Calculated properties

HSE06 run on alpha-Al2O3 in R-3c, Zr on Al's site, net spin 0 μB at charge +1 and 1 μB at charge 0 (remark: the carrier changes its orbital on the way; from an extrapolated curve; such barriers missed their lab check, and real ones can be far lower) finished: height of the crossing point above the initial-state minimum in the configuration coordinate diagram, electron capture at q = +1 = 0.13 eV
HSE06 run on tetragonal GeO2, substitutional Ni impurity at the Ge site (Ni_Ge), overall spin moment 0 μB when the defect charge is 0, 1 μB when it is -1 (remark: from an extrapolated curve; such barriers missed their lab check, and real ones can be far lower) finished: height of the crossing point above the initial-state minimum in the configuration coordinate diagram, electron capture at q = 0 = 0.61 eV
HISS run on Si, C–Te defect pair (C_i–Te_Si), overall spin moment 0 μB when the defect charge is +2, 1 μB when it is +1 (remark: the carrier changes its orbital on the way; such barriers missed their lab check, and real ones can be far lower) finished: hole capture barrier Eb (classical, CCD, initial charge state q = +1) = 0.23 eV
HSE06 run on 4H-SiC in P63mc, C–Mg defect pair (C_i–Mg_Si), k-type Si site, M = 1 μB (q = +1), M = 0 μB (q = 0), metastable structure at q = +1 (remark: such barriers missed their lab check, and real ones can be far lower) finished: hole capture barrier Eb (classical, CCD, initial charge state q = 0) = 0.00 eV, Marcus barrier for valence-band hole capture by the 0 charge state = 0.01 eV
HSE06 run on GaN, vacancy–P defect pair (V_N–P_N), overall spin moment 1 μB when the defect charge is 0, 0 μB when it is -1 (remark: such barriers missed their lab check, and real ones can be far lower) finished: height of the crossing point above the initial-state minimum in the configuration coordinate diagram, electron capture at q = 0 = 0.04 eV, Marcus barrier height for electron trapping at the defect with charge 0 = 0.04 eV, hole capture barrier Eb (classical, CCD, initial charge state q = -1) = 2.46 eV, Marcus barrier for valence-band hole capture by the -1 charge state = 1.66 eV
r2SCAN run on AlN, H–Be defect pair (H_i–Be_Al), overall spin moment 1 μB when the defect charge is -1, 0 μB when it is -2 (remark: one charge is never the lowest (negative U); the pair isn't bound at some charges; such barriers missed their lab check, and real ones can be far lower) finished: height of the crossing point above the initial-state minimum in the configuration coordinate diagram, electron capture at q = -1 = 0.14 eV, Marcus barrier height for electron trapping at the defect with charge -1 = 0.27 eV, Marcus barrier for valence-band hole capture by the -2 charge state = 0.24 eV
r2SCAN run on baddeleyite-type HfO2, H–S defect pair (H_i–S_O), 3-coordinate O site, mean O–Hf bond length 2.08 Å, spin-only moments 1 μB (charge 0) and 0 μB (charge -1) (remark: one charge is never the lowest (negative U); the host also self-traps holes; such barriers missed their lab check, and real ones can be far lower) finished: hole capture barrier Eb (classical, CCD, initial charge state q = -1) = 0.22 eV, Marcus barrier for valence-band hole capture by the -1 charge state = 0.04 eV
DD-r²SCAN run on beta-Ga2O3 in C2/m, Pd on Ga's site, on the Ga site with 6 O neighbours at a mean 2.00 Å, net spin 1 μB at charge 0 and 2 μB at charge -1 (remark: such barriers missed their lab check, and real ones can be far lower) finished: height of the crossing point above the initial-state minimum in the configuration coordinate diagram, electron capture at q = 0 = 0.07 eV, Marcus barrier height for electron trapping at the defect with charge 0 = 0.09 eV
HSE06 run on monoclinic ZrO2 in P21/c, Fe on Zr's site, net spin 6 μB at charge +2 and 5 μB at charge +1 (remark: the host also self-traps holes; such barriers missed their lab check, and real ones can be far lower) finished: hole capture barrier Eb (classical, CCD, initial charge state q = +1) = 0.11 eV
DD-r²SCAN run on bixbyite In2O3 in Ia-3, vacancy–N defect pair (V_In–N_O), In site, CN = 6 (O), d_avg = 2.19 Å, M = 1 μB (q = +1), 2 μB (q = 0), metastable at q = +1 (remark: one charge is never the lowest (negative U); the host also self-traps holes; from an extrapolated curve; such barriers missed their lab check, and real ones can be far lower) finished: hole capture barrier Eb (classical, CCD, initial charge state q = 0) = 0.11 eV, Marcus barrier for valence-band hole capture by the 0 charge state = 0.04 eV
HSE06 run on low quartz (SiO2), H–F defect pair (H_i–F_O), overall spin moment 1 μB when the defect charge is +1, 0 μB when it is 0 (remark: one charge is never the lowest (negative U); one vibration describes it poorly; from an extrapolated curve; such barriers missed their lab check, and real ones can be far lower) finished: hole capture barrier Eb (classical, CCD, initial charge state q = 0) = 0.13 eV
DD-r²SCAN run on rutile TiO2 in P42/mnm, Pt on Ti's site, net spin 0 μB at charge 0 and 1 μB at charge -1 (remark: depends on the cell's size; the host also self-traps holes; such barriers missed their lab check, and real ones can be far lower) finished: hole capture barrier Eb (classical, CCD, initial charge state q = -1) = 1.17 eV
HISS run on GaAs, substitutional Nb impurity at the Ga site (Nb_Ga), overall spin moment 1 μB when the defect charge is +1, 2 μB when it is 0 (remark: such barriers missed their lab check, and real ones can be far lower) finished: hole capture barrier Eb (classical, CCD, initial charge state q = 0) = 0.04 eV, Marcus barrier for valence-band hole capture by the 0 charge state = 0.04 eV
r2SCAN run on cubic Y2O3 in Ia-3, Bi on Y's site, on the Y site with 6 O neighbours at a mean 2.28 Å, net spin 1 μB at charge +1 and 0 μB at charge 0 (remark: one charge is never the lowest (negative U); such barriers missed their lab check, and real ones can be far lower) finished: height of the crossing point above the initial-state minimum in the configuration coordinate diagram, electron capture at q = +1 = 1.78 eV, Marcus barrier height for electron trapping at the defect with charge +1 = 2.06 eV
HSE06 run on hexagonal La2O3, substitutional Sn impurity at the La site (Sn_La), overall spin moment 1 μB when the defect charge is 0, 0 μB when it is -1 (remark: one charge is never the lowest (negative U); the host also self-traps holes; such barriers missed their lab check, and real ones can be far lower) finished: hole capture barrier Eb (classical, CCD, initial charge state q = -1) = 0.52 eV, Marcus barrier for valence-band hole capture by the -1 charge state = 0.37 eV
DD-r²SCAN run on zincblende SiGe, H–vacancy defect pair (H_i–V_Si), chemically ordered alloy, total spin moment of 2 μ_B in the -1 charge state and 1 μ_B in the -2 charge state (remark: the spin is unsure; from an extrapolated curve; such barriers missed their lab check, and real ones can be far lower) finished: height of the crossing point above the initial-state minimum in the configuration coordinate diagram, electron capture at q = -1 = 0.02 eV, hole capture barrier Eb (classical, CCD, initial charge state q = -2) = 1.26 eV